Calculated properties

compound & space group & case & theory & remark & result & measured \\
\hline
Ca2FeSi3 & P6/mmm & - & PBE & - & maximum local spin moment 2.700 Bohr magnetons & - \\
rutile tin(IV) oxide & P4$_2$/mnm & -1.6% (001) biaxial strain & PET-MAD-S 1.6 (machine-learned potential) & - & E$_{strained}$ − E$_{unstrained}$ 6.360 meV per atom; mean in-plane normal stress in the tension-positive convention -5.393 GPa & - \\
CoNiCu2 & Cmmm & - & LDA (VWN) & - & magnetic moment 0.50 Bohr magnetons per atom & - \\
HfZrC2 & P4/mmm & -3.6% uniaxial strain along [001], other dimensions held & PBEsol & - & mean NN distance 2.236 angstrom; smallest first-neighbour distance of zirconium 2.236 angstrom; longest center-to-vertex distance in the Zr coordination polyhedron 2.319 angstrom & - \\
Pt2PdNiGe4 & Pm & at 1.5 GPa & PBE & - & mean atomic volume 15.9 A^3/atom & - \\
BaGaGeH & P3m1 & - & PBEsol & - & mean atomic volume 20.7 A^3/atom & - \\
Fe$_2$PBr & P4mm & ferromagnetic (001) planes stacked antiferromagnetically & PBE+D3(BJ) & - & magnetic moment 0.00 Bohr magnetons per atom & - \\
α-germanium(II) telluride & R3m & -1.5% (0001) biaxial strain & PBEsol & - & wavenumber of the lowest-lying optical phonon at the Brillouin zone centre (negative if imaginary) 94.21 cm⁻¹ & - \\
Hf$_5$S$_6$Se$_4$ & P3m1 & +2% (0001) biaxial strain & SevenNet-0+D3(BJ) (machine-learned potential) & - & E$_{strained}$ − E$_{unstrained}$ 7.746 meV per atom; mean in-plane normal stress in the tension-positive convention 2.724 GPa & - \\
BaMn$_2$Sb$_2$ & I4/mmm & - & PBEsol & not the ground state & magnetic moment 1.41 Bohr magnetons per atom & - \\
Nb$_2$Se$_5$ & C2/m & - & PBE & without LO-TO splitting & maximum zone-center phonon frequency (no LO-TO splitting) 298 cm⁻¹ & - \\
Ta$_3$W$_2$Ru$_5$ & P4/mmm & - & MACE-MPA-0 (machine-learned potential) & - & elastic tensor component C$_{44}$ 61.35 GPa & - \\
In$_3$B$_2$PSb$_4$ & R3m & - & MACE-MPA-0 (machine-learned potential) & - & bulk modulus B 47 GPa & - \\
Rb2KVF6 & Fm-3m & - & PBE & - & electronic DOS in a window of about ±0.2 eV centered on the Fermi energy 0.756 states/eV per atom; DOS spin polarization near E$_F$ 100 %; maximum local spin moment 1.640 Bohr magnetons & - \\
MgZn$_3$S$_3$Se & P3m1 & - & PET-OMat-S (machine-learned potential) & - & E$_{form}$ -0.93 eV atom⁻¹ & - \\
K$_3$CrO$_3$ & I-43m & - & PBE+U & - & mean atomic volume 22.5 A^3/atom & - \\
γ-copper monoiodide & - & - & PBEsol & - & lattice constant a 5.943 angstrom; density 6.028 g/cc; mean NN distance 2.573 angstrom; smallest first-neighbour distance of iodine 2.573 angstrom; longest center-to-vertex distance in the I coordination polyhedron 2.573 angstrom & a = 6.051 Å (marshite, sphalerite type, 299 K, X-ray diffraction), density = 5.62 g/cm³ (marshite, 298 K) \\
Ni & Fm-3m & - & PBE & - & elastic-constant Debye temperature T$_D$ 490.2 K & Debye temperature = 375 K (fcc, mean value) \\
wurtzite boron nitride & - & - & HSE06 & - & calculated bandgap 6.69 eV & BN (phase not stated): band gap = 5.9 eV (298 K) \\
In3Ga3Se5Te & Cm & - & PBE+D3(BJ) & - & mean atomic volume 27.8 A^3/atom & - \\
YNiSb & F-43m & - & r2SCAN & - & Hill-averaged shear modulus G$_H$ 60.87 GPa; modulus of elasticity (Hill average) 151.4 GPa; elastic tensor component C$_{11}$ 204.0 GPa; elastic tensor component C$_{12}$ 45.42 GPa; elastic tensor component C$_{44}$ 50.95 GPa & - \\
AgCuAl$_2$ & R3m & -1% (11-20) biaxial strain & PBE & - & lattice constant a 2.871 angstrom; lattice parameter c 25.68 angstrom; density 6.064 g/cc; mean NN distance 2.637 angstrom; smallest first-neighbour distance of copper 2.528 angstrom; longest center-to-vertex distance in the Cu coordination polyhedron 2.914 angstrom & - \\
Ag$_3$In$_3$Bi$_2$ & Pm & pressure: 6 GPa & PBE+D3 & - & calculated bandgap 0.00 eV & - \\
B$_2$NP & R3m & uniaxial strain ∥ [0001]: +1.6% & PBEsol & - & mean atomic volume 8.8 A^3/atom & - \\